Simulation summary

At the optB88-vdW//r²SCAN+rVV10 level, the reaction Ge-H* + BCl3 → Ge-Cl* + BHCl2 on H-covered Si0.5Ge0.5(100)-(2×1) in which both atoms of every dimer carry one H each (1.22 nm² cell) (remark: r2SCAN+rVV10 missed its lab check on barriers; one random arrangement of the alloy) shows an activation barrier (from the adsorbed state) of 0.37 eV and a transition-state energy (relative to the separated reactants) of -0.01 eV.
According to r²SCAN+rVV10, an isolated Cu atom adsorbed on Ru(0001) covered by two pseudomorphic Al overlayers (remark: this method missed its lab check on metal adatoms; the adatom is metastable, as it's lower once it enters or rearranges the surface; the added element's arrangement is assumed) has an adsorption energy from the free atom (negative if bound) of -2.737 eV.
According to r²SCAN+rVV10//rev-vdW-DF2, Ti(CH3)2* dissociation to Ti(CH2)(CH3)* + H* over Si-terminated TiSi(210) (lattice constants b < c < a) (remark: the same calculation in rev-vdW-DF2 missed its lab check) has an activation barrier from the adsorbed reactant of 1.09 eV.
According to r²SCAN+rVV10, an unsupported (001) nanosheet comprising 6 cationic layers of orthorhombic Pca21-Hf0.5Zr0.5O2 (polar axis c, Hf and Zr in alternate planes, with 1 × (F⁻ added on the positive face and O replaced by F on the negative face) per 26 Å² cell) (remark: not checked against measurements) has a spacing between cation layers 1 and 2 (counted from the polarization's positive face) of 2.392 Å, a spacing between cation layers 2 and 3 (counted from the polarization's positive face) of 2.512 Å, a spacing between cation layers 3 and 4 (counted from the polarization's positive face) of 2.514 Å, a spacing between cation layers 4 and 5 (counted from the polarization's positive face) of 2.542 Å and a spacing between cation layers 5 and 6 (counted from the polarization's positive face) of 2.505 Å.
At the r²SCAN+rVV10//rev-vdW-DF2 level, solid Al2(C4H7O3)2(Me)4 (C4H7O3 has SMILES COC(=O)C(C)[O-]) (molecular crystal, space group P21/c, 2 formula units per primitive cell, hypothetical packing copied from the Ga analogue) (remark: the same calculation in rev-vdW-DF2 missed its lab check on differences between like compounds; melting and decomposition are ignored) shows a log10 of the vapor pressure in Pa (25 °C) of -6.8, a log10 of the vapor pressure in Pa (100 °C) of -1.6, a log10 of the vapor pressure in Pa (150 °C) of 0.9, a log10 of the vapor pressure in Pa (200 °C) of 2.8 and a sublimation temperature at a vapor pressure of 1 Torr of 454 K.
According to CCSD(T)//ωB97X-D3(BJ), LaH → La + H (gas phase) (remark: not checked against measurements; includes a large, rough spin-orbit shift; spin-contaminated; an atom's spin-orbit lowering may be too small) has a bond dissociation energy at 0 K of 2.62 eV.
At the PBEsol on HSE06 geometries level, a H interstitial complexed with B at the Si position in 4H-CSi [P63mc] (4H polytype, charge -1, spin 1/2, on the hexagonal site of Si, about C3v symmetry, nucleus: C with 1 H at 1.09 Å and 3 Si at 1.85 Å, 2.8 Å from the atom with the most spin) shows an isotropic ¹³C hyperfine coupling a of 23.0 MHz, an axial ¹³C hyperfine coupling b (A∥ = a + 2b) of 2.79 MHz and a net spin on the atom (in its Voronoi cell) of 0.022 electrons.
According to ωB97X-D3(BJ), gaseous CH2F2 (name: difluoromethane) has a zero-point energy of 0.898 eV, a lowest harmonic wavenumber of 530 cm-1 and a highest harmonic wavenumber of 3153 cm-1.
According to HSE06 on r²SCAN geometries, SiGe (F-43m) with Al on 3.7% of the Ge sites (8.7×10²⁰ cm⁻³) (ordered alloy, periodic array of neutral dopants, at the undoped r2SCAN lattice, no spin-orbit coupling) (remark: this method missed its lab check) has an optical effective mass (undoped host with as many holes in rigid bands) of 0.329 m_e and a unscreened plasma energy (undoped host with as many holes in rigid bands) of 1.91 eV.
At the rev-vdW-DF2//r²SCAN+rVV10 level, Mo(C6H6)2 on clean Cu2O(111) (coverage 0.81 per nm², reacted: split into MoC6H6O (with O from the surface, on O) and C6H6 (on Cu), 6 Mo-C bonds opened) (remark: not checked against measurements; other products may be lower) shows a reactive adsorption energy from the gas (negative if exothermic) of -2.57 eV.
At the rev-vdW-DF2//r²SCAN+rVV10 level, the reaction Zn* + 2 F* + CO(g) → Zn vacancy + ZnF2(CO)(g) at a top Zn atom (originally bonded to 4 F and 1 O) on fluorinated ZnO(10-10) in the wurtzite structure, 11.9×10¹⁴ F/cm² (1.34 nm² cell) (remark: not checked against measurements; the surface is metastable, as it has a lower form) shows an overall reaction energy per atom removed of 2.03 eV.
According to optB88-vdW//rev-vdW-DF2, an adlayer of dmap on Cu(111) (1.41 nm² cell, dmap: 1-dimethylamino-2-propoxide) (remark: not checked against measurements; the surface itself rearranges; a forced packing, past saturation) has a mean formation energy per adsorbate (5.7 per nm², against CH4(g), H2O(g), NH3(g) and H2(g)) of 5.26 eV.
At the hybrid DFT (HSE06) level, an O vacancy near the interface of amorphous Al2O3 on amorphous InGa3Zn2O8 (6.7 Å into the amorphous InGa3Zn2O8 from interface 2, total charge +1, reaction: H in the O vacancy → the vacancy + H on a nearby anion) (remark: one path at one site in one model; more than one step, with one saddle converged; not checked against measurements) shows a forward barrier of 1.35 eV.
According to r²SCAN+rVV10, 1T-PtSe2 monolayer, free-standing, with adjacent upper-face and lower-face Se vacancies at minimum separation and one Ti atom (at the transition state for passing through) has a distance from the sheet's mid-plane of 1.11 Å, a Bader charge of Ti of 1.55 e, a Hirshfeld moment of Ti of 0.00 μB, a net spin moment of 0 μB, a shortest Ti-Pt distance of 2.32 Å and a shortest Ti-Se distance of 2.96 Å.
At the scalar-relativistic PBE0 level, an isolated pair of neutral Be and V atoms (lowest electronic state found, relative to the separate atoms) (remark: not checked against measurements) shows an interaction energy (0.7 Å apart) of 86.33 eV, an interaction energy (0.8 Å apart) of 50.99 eV, an interaction energy (0.9 Å apart) of 30.32 eV, an interaction energy (1 Å apart) of 18.60 eV, an interaction energy (1.1 Å apart) of 12.07 eV and an interaction energy (1.2 Å apart) of 8.418 eV.
According to hybrid DFT (HSE06), an unsaturated bond on a Ga atom bonded to three N atoms, close to the interface of Al2SiO5 on GaN(0001) (0.8 Å into the GaN from interface 1, the Ga face, (0001), of GaN against Al2SiO5) (remark: one site in one model) has a net spin moment (charge state -1) of 0.00 μB, a length of the Ga atom's shortest bond, to N (charge state -1) of 2.125 Å and an intrinsic atomic orbital (IAO) charge of the Ga atom (charge state -1) of 0.30 e.